Calculated properties

Compound; System; Functional; Remark; Result
180° domain wall on (010) in ferroelectric orthorhombic Pca2_1 HfO2 with Si substituted for Hf at the wall; with the tetragonal pattern reversed and the polar layers in register, which is locally Pbca, at +1% biaxial strain across the polar axis, charge 0, defect at (0, 0, 0) of the non-polar parent's cell, one defect per 53 Å² of wall, wall moving with oxygen crossing the cation plane; HSE06 on r2SCAN+rVV10 geometries; "not checked against measurements; a lower path may be missing"; "activation energy of the single wall step that crosses the defect, taken in the easier direction 0.848 eV; harder-direction activation barrier for a domain-wall step across the defect 1.176 eV; overall energy barrier for the domain wall to pass the defect, easier direction 1.638 eV; maximum cumulative energy rise as the domain wall passes the defect, harder direction 1.639 eV"
180° domain wall on (010) in ferroelectric orthorhombic Pca2_1 Hf0.5Zr0.5O2 with Nd substituted for Hf at the wall; wall propagation by O passage through the cation plane, tetragonal mode flipped with zero polar-layer shift (local Pbca stacking), (001)-layered cations, defect charge -1, located at (0, 0, 0) of the nonpolar prototype cell, areal defect density 1/(53 Å²); HSE06 on r2SCAN+rVV10 geometries; "not checked against measurements; uncorrected for its images' field, which can attract the wall"; "activation energy of the single wall step that crosses the defect, taken in the easier direction 0.915 eV; harder-direction activation barrier for a domain-wall step across the defect 0.974 eV; overall energy barrier for the domain wall to pass the defect, easier direction 0.931 eV; maximum cumulative energy rise as the domain wall passes the defect, harder direction 1.001 eV"
180° domain wall on (100) in ferroelectric orthorhombic Pca2_1 ZrO2 with Y substituted for Zr at the wall; with the tetragonal pattern reversed and the polar layers in register, charge -1, defect at (0, 0, 0) of the non-polar parent's cell, one defect per 51 Å² of wall, wall moving with oxygen crossing the cation plane; r2SCAN+rVV10; "not checked against measurements; uncorrected for its images' field, which can attract the wall"; "activation energy of the single wall step that crosses the defect, taken in the easier direction 0.031 eV; harder-direction activation barrier for a domain-wall step across the defect 0.162 eV; overall energy barrier for the domain wall to pass the defect, easier direction 0.201 eV; maximum cumulative energy rise as the domain wall passes the defect, harder direction 0.212 eV"
Ta_Al at the 180° (10-10) domain wall in wurtzite AlN; inversion boundary IDB* with zigzag structure, defect with q = +2, periodic wall area 185 Å² per defect, wall moved without bending; r2SCAN on r2SCAN+rVV10 geometries; "not checked against measurements; uncorrected for its images' field, which can attract the wall"; "activation energy of the single wall step that crosses the defect, taken in the easier direction 5.152 eV; harder-direction activation barrier for a domain-wall step across the defect 5.328 eV; overall energy barrier for the domain wall to pass the defect, easier direction 6.122 eV; maximum cumulative energy rise as the domain wall passes the defect, harder direction 6.123 eV"
O vacancy at the 180° domain boundary on the (010) plane in polar Pca2₁ Hf0.5Zr0.5O2; for a defect in the +2 charge state on the 3-fold oxygen site at (0.25, 0.75, 0.25) of the nonpolar parent cell, one per 53 Å² of wall, cation layers alternating along c, tetragonal distortion inverted, polar layers in registry, Pbca-like wall advancing as O moves through the cation plane; r2SCAN+rVV10; "not checked against measurements; uncorrected for its images' field, which can attract the wall"; "activation energy of the single wall step that crosses the defect, taken in the easier direction 0.943 eV; harder-direction activation barrier for a domain-wall step across the defect 1.066 eV; overall energy barrier for the domain wall to pass the defect, easier direction 1.116 eV; maximum cumulative energy rise as the domain wall passes the defect, harder direction 1.117 eV"
Y-on-Hf substitutional defect at a head-to-tail 90° domain wall parallel to (011) in polar o-phase (Pca21) HfO2; b↔c twin, twin operation (a,c,b), charge state -1, defect at (0, 0, 0) in the nonpolar parent cell, wall area 74 Å² per defect, O atoms remain in their cation tetrahedra during wall motion; LDA on r2SCAN+rVV10 geometries; "not checked against measurements; the periodic cell distorts the wall's potential step; uncorrected for its images' field, which can attract the wall"; "activation energy of the single wall step that crosses the defect, taken in the easier direction 0.021 eV; harder-direction activation barrier for a domain-wall step across the defect 0.193 eV; overall energy barrier for the domain wall to pass the defect, easier direction 0.273 eV; maximum cumulative energy rise as the domain wall passes the defect, harder direction 0.314 eV"
O vacancy at the 180° domain boundary on the (010) plane in polar Pca2₁ HfO2; with the tetragonal pattern reversed and the polar layers in register, which is locally Pbca, at +1% biaxial strain across the polar axis, charge 0, defect at (0.25, 0.75, 0.25) of the non-polar parent's cell, 3-fold O site, one defect per 53 Å² of wall, wall moving with oxygen crossing the cation plane; r2SCAN+rVV10; not checked against measurements; "activation energy of the single wall step that crosses the defect, taken in the easier direction 0.772 eV; harder-direction activation barrier for a domain-wall step across the defect 0.822 eV; overall energy barrier for the domain wall to pass the defect, easier direction 0.899 eV; maximum cumulative energy rise as the domain wall passes the defect, harder direction 0.910 eV; intrinsic domain-wall motion barrier (no defect) for the same wall area 0.860 eV"
Ta in place of Hf paired with N in place of O at the 180° domain wall on (010) in polar orthorhombic (Pca21) HfO2; wall: locally Pbca with tetragonal pattern reversed and polar layers in register, charge: 0, defect positions: (0, 0, 0) and (0.25, -0.25, 0.25) in nonpolar parent cell, site: O (CN 3), wall area per complex: 53 Å², wall motion: O crosses cation plane; LDA on r2SCAN+rVV10 geometries; not checked against measurements; "activation energy of the single wall step that crosses the defect, taken in the easier direction 0.851 eV; harder-direction activation barrier for a domain-wall step across the defect 0.945 eV; overall energy barrier for the domain wall to pass the defect, easier direction 0.918 eV; maximum cumulative energy rise as the domain wall passes the defect, harder direction 0.945 eV; intrinsic domain-wall motion barrier (no defect) for the same wall area 0.840 eV"